Computed values

RuCpEt(CO)2 adsorbed on dried amorphous SiO2, with strained, exposed Si and 1.4 free OH per nm², non-dissociative adsorption, θ = 0.69 nm⁻²; HSE06-D3//r²SCAN+rVV10 (remark: the same calculation in r2SCAN+rVV10 missed its lab check; one small patch, and a learned potential made the glass; the surface is metastable, as it has a lower form); adsorption energy, negative when adsorption is favourable -0.96 eV